First-principles data

| Compound | Space group | Method | Remark | Formation enthalpy [eV/atom] |
|---|---|---|---|---|
| Cu₉Au₂Ga | P3̄m1 | optPBE-vdW | - | -0.04 |
| half-Heusler CdNaAs | - | RPA@r²SCAN | - | -0.43 |
| PdPtZr₆ | Pm3̄ | LDA | - | -0.48 |
| Sr5MgO6 | C2/m | r2SCAN | - | -2.86 |
| KAcSn2Se4 | I4/mmm | PET-MAD-S 1.6 (machine-learned potential) | - | -1.17 |
| NiCoAg₁₀ | I4/mmm | r2SCAN | - | 0.13 |
| Li₂CaAs₂ | P3̄m1 | BEEF-vdW | - | -0.60 |
| Ni3AgAu2In6 | R-3 | BEEF-vdW | - | -0.09 |
| HfTiRuPtSb2 | Cc | r2SCAN | - | -0.89 |
| AlGa₂InAs₄ | R3m | SCAN | - | -0.39 |
| cobalt antimony sulfide | Pca2₁ | MS1 | - | -0.41 |
| Ru₂Ti | Fd3̄m | RPA@r²SCAN | - | -0.11 |
| BiLi₂K | R3̄m | r2SCAN | - | -0.61 |
| PtBa₂O₄ | Pbam | vdW-DF-cx | - | -2.09 |
| Ca₂Ge₄AsP₃ | Pm | rVV10 | - | -0.47 |
| Sr₂BaS₃ | P3̄m1 | RPA@r²SCAN | - | -2.53 |
| Ga₃CuPt₂Mg₃ | P6̄2m | PBEsol | - | -0.52 |
| ZrSnO4 | I-4m2 | r2SCAN | - | -2.72 |
| Hf₂SeS | Imma | AM05 | - | -1.24 |
| TaHf₃C₄ | Pmmm | LDA | doubtful: it includes the strain energy of another functional's geometry | -0.95 |
| AuAgTe₂ | P3m1 | LDA | - | 0.11 |
| TaZrScO₆ | P4₂nm | PBEsol | - | -3.31 |
| RuTiGe | P6̄2m | HSE06 | doubtful: it includes the strain energy of another functional's geometry | -0.76 |
| TiHfSi | Ima2 | PET-OMat-S (machine-learned potential) | - | -0.69 |
| TiRb₂Cl₂Br₄ | C2/m | LDA | doubtful: it includes the strain energy of another functional's geometry | -1.85 |
| AgKSe | Cmcm | r2SCAN | - | -0.79 |
| In₂AuSrGe | I4mm | HSE06 | - | -0.50 |
| GaTa₃ | Pm3̄n | HSE06 | doubtful: it includes the strain energy of another functional's geometry | -0.15 |
| RbNa2BN2 | I4/mmm | PET-MAD-S 1.6 (machine-learned potential) | - | -0.67 |
| Si₄Ge₃Sn | P3m1 | vdW-DF2 | - | 0.11 |
| Sn₄Si₅Ge | Imm2 | r²SCAN+rVV10 | - | 0.14 |
| MnYSi | P4/nmm | SevenNet-l3i5 (machine-learned potential) | - | -0.61 |